First-principles data

CsCd2VCl8 (P-1)
functional: r²SCAN+U+rVV10
electron mass (along [1−10]): 2.4 m_e
electron mass (at 8° from c): 27 m_e

Ca2Au2In3Ga (Cm)
functional: r2SCAN
elastic constant (C11): 114 GPa
elastic constant (C12): 40.2 GPa
elastic constant (C13): 36.2 GPa
elastic constant (C22): 120 GPa
elastic constant (C23): 56.1 GPa
elastic constant (C33): 95.4 GPa

FeV6Sb3O24 (R3)
functional: r²SCAN+U
electron mass (in the ab plane): 2.3 m_e
electron mass (along c): 4.1 m_e

MgNb2Rh2 (P4/mbm)
functional: r2SCAN
resistivity times mean free path along worst axis: 20.1 ×10⁻¹⁶ Ω m²

Ca6AgGa (I4/mmm)
functional: r2SCAN
mean Bader charge (Ca): 0.69 e
mean Bader charge (Ag): -1.97 e
mean Bader charge (Ga): -2.19 e

Ba3PtP (P2_1/c)
functional: r²SCAN+rVV10
field gradient Vzz (P): 1.13 ×10²¹ V/m²
field gradient's asymmetry (P): 0.71

C5H12ClNO (P2_1/c)
functional: r²SCAN+rVV10 shifted to the HSE06 gap
refractive index at long wavelengths: 1.62
electronic permittivity: 2.63
refractive index at 589 nm: 1.63
birefringence at long wavelengths: 0.031
birefringence at 589 nm: 0.032
Abbe number: 66

Li2Mn3RhO8 (C2/m)
functional: r²SCAN+U shifted to the HSE06 gap
refractive index at 589 nm (nearly perpendicular to the ab plane): 2.40
refractive index at 589 nm (along b): 2.50
refractive index at 589 nm (at 3° from a): 2.52

L12 TiAl3
functional: r2SCAN
reflectance (450 nm): 45 %
reflectance (550 nm): 49 %
reflectance (633 nm): 44 %
reflectance (650 nm): 43 %

Ta3NiRu2 (Cmmm)
functional: r2SCAN
mean Bader basin volume (Ta): 13.9 Å³
mean Bader basin volume (Ni): 13.7 Å³
mean Bader basin volume (Ru): 18.0 Å³

Bi6ZnO4(AsO4)4 (P1)
functional: r2SCAN
elastic constant (C24): 4.2 GPa
elastic constant (C25): 0.1 GPa
elastic constant (C26): -0.6 GPa
elastic constant (C34): 8.0 GPa
elastic constant (C35): -6.4 GPa
elastic constant (C36): 9.1 GPa

Co2S3 (R-3c)
functional: HSE06
computed band gap: 0.77 eV

C3H5N2O4PZn (P2_1/c)
functional: r²SCAN+rVV10
energy above hull: 124 meV/atom
cohesive energy: 4.73 eV/atom
density: 2.30 g/cm³

Ca2SnGe2 (P4/mbm)
functional: r2SCAN
volume: 24.5 Å³ per atom

WPdPt6 (P4/mmm)
functional: r2SCAN
interband ε2 (0.5 eV): 97
interband ε2 (0.75 eV): 68
interband ε2 (1 eV): 65
interband ε2 (1.25 eV): 72
interband ε2 (1.5 eV): 75
interband ε2 (2 eV): 36

TmAlSi (Cmcm)
functional: r2SCAN
plasma frequency: 4.47 eV
rms Fermi velocity: 7.34 ×10⁵ m/s
resistivity times mean free path: 19.0 ×10⁻¹⁶ Ω m²
lowest plasma frequency: 3.33 eV
highest plasma frequency: 5.26 eV
resistivity times mean free path along best axis: 13.0 ×10⁻¹⁶ Ω m²

PbSn3Cl8 (Pm-3m)
functional: r²SCAN+rVV10
highest NQR line (Cl): 0.678 MHz

KNa2CuH4 (I-4)
functional: r²SCAN shifted to the HSE06 gap
onset of direct absorption at 1 per μm: 3.01 eV
computed onset above band gap: 0.46 eV
onset of direct absorption at 10 per μm: 3.65 eV
direct absorption at 589 nm: 0.00 per μm
efficiency of an ideal solar cell 0.5 μm thick by direct absorption: 3.6 %

Na2PuBr5 (Cmcm)
functional: r²SCAN+rVV10 shifted to the HSE06 gap
refractive index at long wavelengths: 1.65
electronic permittivity: 2.72
refractive index at 589 nm: 1.67
birefringence at long wavelengths: 0.039
birefringence at 589 nm: 0.041
Abbe number: 40

KCeVWO6 (Cm)
functional: r²SCAN+U
volume: 12.3 Å³ per atom

CaMg3Ag2 (P6/mmm)
functional: r2SCAN
electrons per atom (filled shells, Ag 4d): 9.9
band centre from the Fermi level (filled shells, Ag 4d): -5.20 eV

Y4GeAs2Se (P2/m)
functional: HSE06
computed band gap: 0.00 eV

BaAg10Zn2 (Fmmm)
functional: r2SCAN
unscreened plasma energy of free electrons: 4.98 eV
least unscreened plasma energy over polarisations: 4.84 eV
lowest plasmon: 7.43 eV
plasmonic quality −ε1/ε2 at 633 nm: 1.8
sunlight absorbed by an opaque piece: 21 %
daylight through a 10 nm film: 36 %

K2AgUCl8 (P2/m)
functional: r²SCAN+U
hole mass (at 3° from [101]): 2.6 m_e
hole mass (along b): 8.5 m_e
hole mass (at 5° from [10−1]): 45 m_e

Ba4Ti11O26 (P1)
functional: r2SCAN
elastic constant (C24): -6.0 GPa
elastic constant (C25): -0.7 GPa
elastic constant (C26): 1.2 GPa
elastic constant (C34): -15.6 GPa
elastic constant (C35): -0.6 GPa
elastic constant (C36): 0.0 GPa

ScMnGa4 (Pmma)
functional: r2SCAN
volume: 16.2 Å³ per atom

Fr4Br3Cl (Pm-3m)
functional: r²SCAN+rVV10
distance to the next valence band: 0.00 eV

Cd3PtO2(BO3)2 (C2/m)
functional: r2SCAN
distance to the next valence band: 0.29 eV

Sc4ZnGaO (Cmcm)
functional: r2SCAN
unscreened plasma energy of free electrons: 1.84 eV
least unscreened plasma energy over polarisations: 1.70 eV
lowest plasmon: 13.67 eV
plasmonic quality −ε1/ε2 at 633 nm: 0.03
sunlight absorbed by an opaque piece: 45 %
daylight through a 10 nm film: 28 %

Ta2VFe3 (R-3m)
functional: r2SCAN
nearest neighbours (Fe–Fe): 2.44 Å
nearest neighbours (V–Fe): 2.44 Å
nearest neighbours (Ta–Fe): 2.85 Å

Rb3Ca2PbF9 (P-3m1)
functional: r2SCAN
mean Bader charge (Rb): 0.91 e
mean Bader charge (Ca): 1.66 e
mean Bader charge (Pb): 1.58 e
mean Bader charge (F): -0.85 e

BaAgAs (I41md)
functional: r²SCAN+rVV10 shifted to the HSE06 gap
refractive index at 589 nm (across c): 3.91
refractive index at 589 nm (along c): 4.61